Computed values

Within rev-vdW-DF2, a 6-atom Pt cluster on Si(111), with one CH3 on each top Si atom (lowest form found, unreacted with the surface) (remark: the same calculation in r2SCAN+rVV10 missed its lab check; includes a change of depth between the clusters; a larger cell may hold a lower, longer shape; rests on an intact structure that is metastable against reacting with the surface) is found to have an energy to split into adsorbed clusters of 3 and 3 atoms of 1.65 eV.